Simulation summary

compound	method	remark	hole barrier [eV]
ZrSi$_{2}$(010)/Bi$_{4}$Si$_{3}$O$_{12}$(100)	r2SCAN+rVV10 with HSE06 band edges	this method failed a lab check: a barrier's change between two metals on one substrate	2.62
GaN with an a-Hf$_{0.6}$Sn$_{0.4}$O$_{2}$ overlayer	r2SCAN with hybrid band edges	a learned potential made the glass	1.138
crystalline Ta$_{3}$ZrC$_{4}$/a-HfO$_{2}$ interface, interfacial oxygen 4.5 nm⁻²	r2SCAN with HSE06 band edges	a learned potential made the glass; doubtful	4.047
crystalline Ru$_{3}$W/a-Al$_{2}$O$_{3}$ interface, interfacial oxygen 7 nm⁻²	r2SCAN with HSE06 band edges	a learned potential made the glass; doubtful	2.954